DFT results

Crystal	System	Theory	Remark	Result
single NO molecule on freestanding graphene with a pore formed by removing one six-carbon ring and capping each of the 6 edge atoms with one H	at the penetration transition state	RPBE-D3(0) on r2SCAN+rVV10 geometries	-	total spin magnetic moment 1 μB
amorphous SiO2 between Mo(110) electrodes with 1.8 more O per nm²	added B atom (bonded to 2 O at 1.39 to 1.40 Å and 3 Mo at 2.27 to 2.67 Å; 1.7 Å into the amorphous SiO2 from the electrode's outer plane) at interstitial B (1.7 Å into the amorphous SiO2 from the electrode's outer plane) in a stack	PBEsol ΔSCF on r2SCAN geometries	atoms' shifts narrowly missed their lab check; one small model of the interface; the stack has a lower, rebuilt form; includes a wider rearrangement of the stack; the oxide's binding energies are probably too high	B 1s core-electron binding energy (CEBE) from the Fermi level, with one-line calibration to experiment 191.07 eV